Computed values

Within BEEF-vdW on rev-vdW-DF2 geometries, an ordered monolayer of the phosphonic acid C11H25O4P (R-PO(OH)2 → RPO3H* + ½ H2, R = 11-hydroxyundecyl) on pristine Ni(111) (4.81 molecules/nm², 1 per cell) (remark: not checked against measurements) is found to have a ΔE_rxn per molecule (vs uncoated surface + gas, negative if favourable) of -1.89 eV and a substrate workfunction (WF) before SAM deposition of 5.28 eV.